We ran HSE06 on B-site Na (Na_B) in zinc blende BAs and found that its nearest-neighbour Na–B distance, charge state -2 is 2.30 Å and its Δr(Na) from the lattice site, q = -2 is 1.72 Å.